At the DFT (PBEsol) level, a (1 0 0) slab of Ti₃Sb (I4/mcm) (10.4 Å film) shows a density of states N(E) averaged over approximately EF ± 0.2 eV of 1.229 states/eV per atom.
At the r2SCAN+D3(BJ) level, In4SeS7 (Cm) shows an enthalpy of formation of -0.63 eV per atom.
At the SCAN+rVV10 level, La₉InAl₂ (P4/mmm) shows a density of states N(E) averaged over approximately EF ± 0.4 eV of 1.135 states/eV per atom.
According to r2SCAN+D3(BJ)-ATM, a neutral N vacancy defect (Vac_N) (site 6 of 6) in Sc₂GaAl₃N₆ (P3m1) (48-atom cell, from the pure elements) has a ΔEf of 4.55 eV.